{"compound": "Al1 La2 O6 Sc1", "space_group": "No. 123", "system": "P = 5 GPa", "method": "HSE03", "theoretical E_gap [eV]": 4.1}